DFT (PBE) predicts that trigonal CoCuSnBi (P3m1, no. 156) has a density of states within about 0.2 eV of the Fermi energy of 0.678 states/eV per atom.

RPBE predicts that orthorhombic NbW (Cmmm, no. 65) has a density of states within about 0.2 eV of the Fermi energy of 0.655 states/eV per atom.

r²SCAN+rVV10 gives Sr2PtO2S2 (Imm2) (at 3 GPa) (remark: doubtful) a density of states within about 0.2 eV of the Fermi energy of 0.072 states/eV per atom.

rev-vdW-DF2 gives SrTiPt2Ga2 (Imm2) (at 0.5 GPa) a density of states within about 0.2 eV of the Fermi energy of 0.694 states/eV per atom.